Calculated properties

| crystal | space group | functional | m<sub>e</sub>* [m_e] |
|---|---|---|---|
| LuPoBr | Pmmn | r²SCAN+rVV10 | 0.70 |
| Cs<sub>2</sub>Pb<sub>2</sub>Br<sub>5</sub>F | Amm2 | r²SCAN+rVV10 | 0.36 |
| C24H48N2O2 | P-1 | r²SCAN+rVV10 | 2.20 |
| Rb3NdAc2S6 | C2/m | r²SCAN+rVV10 | 0.59 |